{"compound": "W6Al2GaC3", "space_group": "Cm, no. 8", "method": "optB86b-vdW", "remark": "doubtful: it includes the strain energy of another functional's geometry", "mixing energy relative to W2GaC and W2AlC in the R3m structure [meV atom⁻¹]": 2.681}